Simulation summary

DFT (PBEsol) run on AlB2-type niobium diboride, (11-20) slab, film thickness 10.8 Å (remark: doubtful) finished: DOS within ~0.2 eV of EF = 0.328 states/eV per atom
r2SCAN meta-GGA run on HfTi₂ intermetallic (space group C2/m), (100) slab, film thickness 9.7 Å finished: DOS within ~0.2 eV of EF = 1.319 states/eV per atom